crystal	system	method	remark	Bader charge of Zr (ground state) [e]	Bader charge of Zr (with the core hole, counting its charge) [e]
OH-terminated m-ZrO<sub>2</sub>(-111) (4.5 bridging OH nm⁻²)	surface Zr atom (bonded to 6 O, and to N of the adsorbate; 1.5 Å below the adsorbate-free surface's top heavy atom) beside the adsorbed product of the step O-Zr(C5H5)(NMe2)2* + O3 → O-Zr(C5H5)(NMe2)(NMeCH2-OOOH)* (earlier: ZrCp(NMe2)3 binds at O-H and loses NMe2 as HNMe2), adsorbed at an areal density of 0.75/nm²	r²SCAN on r²SCAN+rVV10 geometries	the product may have lower forms	2.63	2.67